| crystal | case | functional | remark | initial-state Zn 1s binding-energy shift (relative to its element's mean in the defect-free film) [eV] | initial-state Zn 1s binding-energy shift (relative to the same atom without the defect) [eV] |
|---|---|---|---|---|---|
| a-In-Zn-O (cation ratio In:Zn = 1:2) | Zn atom (neighbours O at 1.93, 1.95 and 1.98 Å; H at 1.87 Å; nearest metal Zn at 2.91 Å; 1.87 Å from the defect) at interstitial H (charge -1; as H on metal; nearest metals Zn at 1.9 Å, In at 1.9 Å, Zn at 1.9 Å, Zn at 3.2 Å and Zn at 3.2 Å) | r²SCAN | not checked against measurements; a learned potential made the glass; usually not the lowest form at this charge; includes a lasting rearrangement of the glass; without the cell's charged background, about 0.2 eV higher per unit of positive charge; with the core hole its sign may differ | 0.41 | 0.28 |
| amorphous oxide with a metal composition of In:Ga:Zn = 2:1:3 | Zn atom (bonded to 4 O; 3.64 Å from the defect) at interstitial H (charge -1; as a hydroxyl; nearest metals Zn at 2.4 Å, Ga at 2.4 Å, In at 2.6 Å, In at 2.8 Å and Zn at 3.0 Å) | r²SCAN | not checked against measurements; a learned potential made the glass; metals trap two of the electrons, and in HSE06 such forms are almost never as stable as charge +1; without the cell's charged background, about 0.2 eV higher per unit of positive charge; with the core hole its sign may differ | -0.69 | -0.38 |
| a-In-Zn-O (cation ratio In:Zn = 1:5) | Zn atom (bonded to 4 O; 3.10 Å from the defect) at interstitial H (charge -1; as a hydroxyl; nearest metals Zn at 2.4 Å, Zn at 2.5 Å, Zn at 2.7 Å, Zn at 2.8 Å and Zn at 2.8 Å) | r²SCAN | not checked against measurements; a learned potential made the glass; it may ionize in a larger cell; metals trap two of the electrons, and in HSE06 such forms are almost never as stable as charge +1; without the cell's charged background, about 0.2 eV higher per unit of positive charge; with the core hole its sign may differ | 0.14 | -0.01 |
| amorphous oxide with a metal composition of In:Ga:Zn = 2:1:2 | Zn atom (neighbours O at 1.87, 1.94 and 2.01 Å; H at 1.62 Å; nearest metal Zn at 2.70 Å; 1.62 Å from the defect) at an O vacancy holding two H (charge 0; as two H on metals; the missing O was bonded to 2 In and 1 Zn; nearest metals Zn at 2.0 Å, In at 2.1 Å, Zn at 2.9 Å, In at 3.1 Å and Zn at 3.4 Å) | r²SCAN | not checked against measurements; a learned potential made the glass; includes a lasting rearrangement of the glass; with the core hole its sign may differ | 0.33 | 0.31 |
| amorphous In-Zn oxide (In:Zn = 1:3) | Zn atom (bonded to 3 O and 1 H; to 4 O without the defect; 2.14 Å from the defect) at an O vacancy holding one H (charge +1; as H on metal; the missing O was bonded to 4 Zn; nearest metals Zn at 1.9 Å, Zn at 2.0 Å, Zn at 2.1 Å, Zn at 2.7 Å and Zn at 3.4 Å) | r²SCAN | not checked against measurements; a learned potential made the glass; without the cell's charged background, about 0.2 eV higher per unit of positive charge; with the core hole its sign may differ | 0.97 | 0.87 |
| a-Ga-Zn-O (cation ratio Ga:Zn = 1:5) | Zn atom (bonded to 4 O; 2.62 Å from the defect) at an O vacancy holding one H (charge +1; as H on metal; the missing O was bonded to 1 Ga and 3 Zn; nearest metals Ga at 1.8 Å, Zn at 2.1 Å, Zn at 2.6 Å, Zn at 2.8 Å and Ga at 3.2 Å) | r²SCAN | not checked against measurements; a learned potential made the glass; without the cell's charged background, about 0.2 eV higher per unit of positive charge; with the core hole its sign may differ | 0.62 | 0.26 |
| a-Ga-Zn-O (cation ratio Ga:Zn = 1:2) | Zn atom (bonded to 4 O; 3.96 Å from the defect) at interstitial H (charge +1; as a hydroxyl; nearest metals Zn at 2.2 Å, Ga at 2.5 Å, Zn at 2.5 Å, Zn at 2.9 Å and Ga at 3.0 Å) | r²SCAN | not checked against measurements; a learned potential made the glass; without the cell's charged background, about 0.2 eV higher per unit of positive charge; with the core hole its sign may differ | -0.28 | 0.14 |
| amorphous oxide with a metal composition of In:Ga:Zn = 1:3:6 | Zn atom (bonded to 4 O; 2.03 Å from the defect) at an O vacancy (charge +2; the missing O was bonded to 1 Ga and 3 Zn; nearest metals Zn at 2.0 Å, Zn at 2.1 Å, Zn at 2.1 Å, Ga at 2.5 Å and Zn at 3.2 Å) | r²SCAN | not checked against measurements; a learned potential made the glass; without the cell's charged background, about 0.2 eV higher per unit of positive charge; with the core hole its sign may differ | 0.25 | 0.00 |